First-principles data

## amorphous In-Ga-Zn oxide (In:Ga:Zn = 3:1:1), In atom (bonded to 6 O at 2.06 to 2.30 Å), defect-free, quenched sample 2
r2SCAN results
remark: such values missed their lab check, which had only other elements; a learned potential made the glass; the sign means little, as η is near 1
¹¹⁵In quadrupolar coupling constant C_Q: 194 MHz
quadrupole asymmetry parameter η: 0.94

## Al₃Hf (I4/mmm, no. 139), TiAl3 prototype, Pearson symbol tI8
PBEsol + defect scattering theory results
remark: not checked against measurements; spin-orbit coupling would change it
residual resistivity rise per at.% of Hf above stoichiometry, dilute limit, excess Hf replacing Al on the 2b Wyckoff site: 8.28 micro-ohm cm

## hydroxylated (101) surface of α-cristobalite SiO₂, 4.9 OH nm⁻², all single silanols, reaction O-AlMe2* + O3 → O-AlMe(CH2-OOOH)* (oxidant's insertion; following O-H* + AlMe3 → O-AlMe2* + CH4; the grafted Al is bonded to one O and one OH of the surface), surface cell area 1.63 nm²
HSE06-D3(BJ)//r²SCAN+rVV10 results
remark: not checked against measurements; a lower path may exist; one determinant describes ozone poorly
activation barrier relative to the adsorbed state: 0.54 eV
ΔE‡ measured from the infinitely separated reactants: 0.29 eV
Ea,rev: 2.21 eV

## amorphous InGaZnO4 (cooled at 270 K/ps), Zn atom (bonded to 4 O; 3.50 Å from the defect) at an O vacancy holding one H (charge +1; as H on metal; the missing O was bonded to 2 In and 1 Zn; nearest metals Zn at 1.9 Å, In at 2.1 Å, In at 2.3 Å, Ga at 3.2 Å and Ga at 3.3 Å)
HSE06 on r²SCAN geometries results
remark: such values missed their lab check; a learned potential made the glass
C_Q(⁶⁷Zn): 31.9 MHz

## SiO₂ glass with six Si atoms per OH group (represented by Si₃₆O₇₅H₆), one Kr atom, lowest-energy solute site in one amorphous cell, centred 3.16 Å from the nearest atom of the solute-free host, minimum solute–host separation r(Kr–O) = 3.23 Å
r²SCAN on r²SCAN+rVV10 geometries results
remark: not checked against measurements; the glass is a bond-switching model
incorporation energy E_inc (free-gas reference, negative means bound): 0.04 eV

## aqueous [FeF2(H2O)4]⁺, octahedral, sextet
B3LYP-D4/C-PCM with no outer waters results
largest harmonic vibrational wave number ν̃: 3810 1/cm

## free pair of neutral manganese and strontium atoms, lowest state found, E_int/Vnn, with Vnn the nuclear repulsion energy
scalar-relativistic r²SCAN results
remark: not checked against measurements
screening function at an interatomic distance of 0.25 Å: 0.179
screening function at an interatomic distance of 0.3 Å: 0.143
screening function at an interatomic distance of 0.35 Å: 0.111
screening function at an interatomic distance of 0.4 Å: 0.0874
screening function at an interatomic distance of 0.45 Å: 0.0703
screening function at an interatomic distance of 0.5 Å: 0.0574

## the reaction IrCp(CO)2(g) + 11/8 O2(g) → Ir(s) + 3/4 CpH(g) + 5/4 CO2(g) + 2 CO(g) + 1/4 H2O(g)
ωB97M-V with measured sublimation enthalpies results
remark: this method missed its lab check
heat of reaction at 298 K (ΔH): -5.21 eV

## SiBr₄* → SiBr₃* + Br* on the Si-terminated C54-TiSi₂(111) surface
optB88-vdW//rev-vdW-DF2 results
remark: not checked against measurements
reaction energy relative to isolated adsorbed species, without coadsorbate interactions: -0.99 eV

## half-monolayer (2×1) phase of O in triply coordinated sites on Mo(110), F atom (bonded to Mo, and to 2 Mo of the surface; one of 2 alike) of intact adsorbed MoF6, coverage = 0.89/nm2
r²SCAN+rVV10 results
remark: partly dissociated, with a bond stretched by over 18%; at best metastable, as a reacted form is lower; a bond of the surface opens
fluorine–molybdenum bond length: 2.15 Å
minimum F–Mo bond distance to the substrate: 2.18 Å
longest adsorbate–surface F–Mo bond: 2.34 Å
vertical position with respect to the top non-H surface atom prior to adsorption: 0.7 Å

## free pair of neutral scandium and zirconium atoms, pair energy minus the sum of the isolated-atom energies, lowest state found
scalar-relativistic LDA results
remark: not checked against measurements
pair interaction energy at an interatomic distance of 0.25 Å: 8871.3 eV
pair interaction energy at an interatomic distance of 0.3 Å: 5858.2 eV
pair interaction energy at an interatomic distance of 0.35 Å: 4041.2 eV
pair interaction energy at an interatomic distance of 0.4 Å: 2779.7 eV
pair interaction energy at an interatomic distance of 0.45 Å: 1980.1 eV
pair interaction energy at an interatomic distance of 0.5 Å: 1457.5 eV

## the reaction CoH* → Co* + H* on Si-terminated CoSi2(111)
harmonic transition-state theory on optB88-vdW//rev-vdW-DF2 results
remark: the same calculation in rev-vdW-DF2 missed its lab check on barriers
log₁₀ of the forward rate constant kf (s⁻¹) at 200 °C: 11.4
log₁₀ of the forward rate constant kf (s⁻¹) at 300 °C: 11.7
log₁₀ of the forward rate constant kf (s⁻¹) at 400 °C: 12.0
log₁₀(k_−1/s⁻¹), reverse step, per site with θ = 1 for each reacting adsorbate, T = 300 °C: 10.8

## the reaction Ti(CH3CH(CH3)O)2(NH2)* → Ti(CH3CH(CH3)O)2(NH)* + H* on N/Ti-terminated TiN(100)
harmonic transition-state theory on rev-vdW-DF2 results
remark: this method missed its lab check on barriers
log₁₀ of the forward rate constant kf (s⁻¹) at 200 °C: 5.2
log₁₀ of the forward rate constant kf (s⁻¹) at 300 °C: 6.6
log₁₀ of the forward rate constant kf (s⁻¹) at 400 °C: 7.6
log₁₀(k_−1/s⁻¹), reverse step, per site with θ = 1 for each reacting adsorbate, T = 300 °C: 9.0

## rock-salt LaTe (Fm-3m), r2SCAN structure
r²SCAN + Boltzmann transport with a constant mean free path results
remark: not checked against measurements; without dispersion, so weakly bound layers or chains may lie too far apart
three-axis average of the transverse orbital MR at a field-mean free path product of 100 T nm: 0.54 %
three-axis average of the transverse orbital MR at a field-mean free path product of 1000 T nm: 10 %
orbital contribution to the longitudinal magnetoresistance at Bλ = 100 T nm, averaged over x, y and z: 0.38 %
orbital contribution to the longitudinal magnetoresistance at Bλ = 1000 T nm, averaged over x, y and z: 2.5 %

## aqueous-phase conversion of [Cd(OH)(H₂O)₅]⁺ to [Cd(OH)₂(H₂O)₃] with release of H₂O and H⁺
ωB97M-V/SMD//B3LYP-D4 with no outer waters and a literature proton hydration energy results
remark: this method missed its lab check; the method's mean absolute error on like measurements is 4.1 log units
ionisation constant pKa at 25 °C: 9.2
ΔrG° at 25 °C: 52.5 kJ/mol

## the reaction cyclo[CH2CH2CH2CH2CH2]* → cyclo[CH2CH2CH2CH2CH]* + H* on Si-terminated IrSi(011) (axes b < a < c)
harmonic transition-state theory on optB88-vdW//rev-vdW-DF2 results
remark: the same calculation in rev-vdW-DF2 missed its lab check on barriers
log₁₀ of the forward rate constant kf (s⁻¹) at 200 °C: 1.5
log₁₀ of the forward rate constant kf (s⁻¹) at 300 °C: 3.4
log₁₀ of the forward rate constant kf (s⁻¹) at 400 °C: 4.6
log₁₀(k_−1/s⁻¹), reverse step, per site with θ = 1 for each reacting adsorbate, T = 300 °C: 0.7
log10 of the reactive sticking probability at 300 °C: -7.7

## gaseous ZrCl2(OMe)2, name: dichlorodimethoxozirconium
ωB97M-V without VV10//ωB97X-D3(BJ) results
permanent dipole moment: 4.17 D

## Ta(NH)F_ads → Ta(HF)N_ads on TaN(101̄1) (ε phase, N surface termination)
RPBE//rev-vdW-DF2 results
remark: this method puts whole depositions too far uphill
reaction energy relative to isolated adsorbed species, without coadsorbate interactions: 3.20 eV

## bare RuAl(110) surface, O atom (bonded to C, and to Ru of the surface; one of 3 alike) of intact adsorbed tricarbonyl(2,3-dimethylbutadiene)ruthenium, coverage = 1.00/nm2
r²SCAN ΔSCF on r²SCAN+rVV10 geometries results
remark: not checked against measurements; at best metastable, as a reacted form is lower
shift in oxygen 1s binding energy, after addition of the substrate's work function before adsorption, from that of oxygen bonded to carbon in Ru(dmbd)(CO)₃ vapour: -3.48 eV
initial-state part of the O 1s shift (relative to O bonded to C in gaseous Ru(dmbd)(CO)3, after adding the adsorbate-free surface's work function): -0.46 eV
final-state (screening) part of the O 1s shift (relative to O bonded to C in gaseous Ru(dmbd)(CO)3, after adding the adsorbate-free surface's work function): -3.02 eV

## H-saturated Si(100)-2×1 (two H per dimer, one on each Si), reaction Si-H* + AlMe2(OiPr) → Si-Me* + AlHMe(OiPr) (ligand's swap with surface hydrogen), 1.18 nm² surface cell
r²SCAN+rVV10 results
final-state Si–C bond length (new bond): 1.88 Å

## free pair of neutral lithium and manganese atoms, lowest electronic state obtained, classical binary collision, repulsive part of the potential only, energy in the centre-of-mass frame
scalar-relativistic CCSD(T) results
remark: not checked against measurements; less sure, as one determinant describes the pair poorly
elastic momentum-transfer cross section Qm at 100 eV: 1.50 Å²
elastic momentum-transfer cross section Qm at 300 eV: 0.736 Å²
elastic momentum-transfer cross section Qm at 1000 eV: 0.297 Å²
elastic momentum-transfer cross section Qm at 3000 eV: 0.111 Å²

## amorphous In-Ga-Zn oxide (In:Ga:Zn = 1:3:2), O atom (neighbours Ga at 1.86 Å (which has 4 O), Ga at 1.88 Å (4 O), Zn at 1.95 Å (4 O); 2.39 Å from the defect) at an O vacancy (charge 0; the missing O was bonded to 2 In, 1 Ga and 1 Zn; nearest metals In at 1.8 Å, In at 1.9 Å, Ga at 2.2 Å, Zn at 2.5 Å and Ga at 3.6 Å)
r2SCAN results
remark: such values missed their lab check; a learned potential made the glass
¹⁷O quadrupolar coupling constant C_Q: 5.50 MHz
quadrupole asymmetry parameter η: 0.29

## Al(Me-amd)(C2H5) adsorbed on Al-terminated θ-CuAl2(001), Me-amd: N,N'-dimethylacetamidinate
optB88-vdW//rev-vdW-DF2 results
remark: the same calculation in rev-vdW-DF2 missed its lab check
E_f (vs. Al(s), CH₄(g), NH₃(g), H₂(g)): 2.87 eV

## the reaction AlBr2I* → AlBr2* + I* on Al-terminated Al3Ti(110)
optB88-vdW//rev-vdW-DF2 results
remark: this method puts whole depositions too far uphill
reaction energy relative to isolated adsorbed species, without coadsorbate interactions: 0.01 eV